Simulation summary

1. shorted BaTiO3 FeCAP (P4mm phase, (001) orientation) with SrO-terminated SrRuO3(001) on both sides, 17 cation planes thick, ending in TiO2, cubic perovskite SrRuO3 strained to fit the film, abrupt single-domain model, planes counted from the interface that the polarization points away from: r2SCAN+rVV10 (remark: not checked against measurements) polar cation–anion offset (out of plane, cation plane no. 7) 0.08 Å, polar cation–anion offset (out of plane, cation plane no. 8) 0.07 Å, polar cation–anion offset (out of plane, cation plane no. 9) 0.09 Å, polar cation–anion offset (out of plane, cation plane no. 10) 0.07 Å, polar cation–anion offset (out of plane, cation plane no. 11) 0.08 Å, polar cation–anion offset (out of plane, cation plane no. 12) 0.07 Å
2. capacitor stack at 0 V (film: wurtzite Al0.67Sc0.33N (0001), both electrodes: W-terminated WN (0001)), 8 cation planes thick, ordered alloy with zigzag chains of the rarer cation, NiAs-type WN strained to fit the film, abrupt single-domain model, planes counted from the interface that the polarization points away from: r2SCAN+rVV10 (remark: not checked against measurements) polar cation–anion offset (out of plane, cation plane no. 7) 0.54 Å, polar cation–anion offset (out of plane, cation plane no. 8) 0.57 Å
3. wurtzite Al0.67Sc0.33N(0001) capacitor with short-circuited Pt(111) electrodes, 8 cation planes thick, ordered alloy with zigzag chains of the rarer cation, fcc Pt strained to fit the film, abrupt single-domain model, with 1/3 N removed for each outermost cation at its top interface, polarized toward the top interface, planes counted from the interface that the polarization points away from: r2SCAN+rVV10 (remark: not checked against measurements) polar cation–anion offset (out of plane, cation plane no. 7) 0.45 Å